We ran DFT (PBE) on In4NP2As (R3m) and found that its B$_{0}$ is 61 GPa.
We ran PET-OMat-S (machine-learned potential) on Fe$_{2}$PtNi (Pmmm, no. 47) and found that its B$_{0}$ is 177 GPa.
We ran PET-OMat-S (machine-learned potential) on Ge$_{5}$C$_{3}$ (P$\bar{4}$3m, no. 215) (on the lattice of Si5C3) and found that its B$_{0}$ is 228 GPa.
We ran PET-MAD-S 1.6 (machine-learned potential) on Bi$_{2}$Sb$_{2}$SeTe$_{5}$ (Pm, no. 6) and found that its B$_{0}$ is 22 GPa.
When CsCl-type MnHg is calculated with DFT (PBEsol) (remark: not the ground state; doubtful), the B$_{0}$ is 93 GPa.
When In$_{4}$PN$_{3}$ (P$\bar{4}$3m, no. 215) is calculated with PBE+D3, the B$_{0}$ is 96 GPa.
When Sn$_{3}$C$_{2}$Ge (I$\bar{4}$m2, no. 119) is calculated with PET-OMAD-S (machine-learned potential), the B$_{0}$ is 93 GPa.
We ran MACE-MPA-0+D3(BJ) (machine-learned potential) on In$_{5}$GaN$_{6}$ (P3m1, no. 156) and found that its B$_{0}$ is 125 GPa.